Computed values

When tetragonal CaCo2Si2 (No. 139) (keeping the CaAg2Si2 lattice) is calculated with TM, the net magnetic moment μ is 0.20 μ_B/atom.

We ran r²SCAN on monoclinic In2NbO8V (No. 3) and found that its incompressibility is 179 GPa.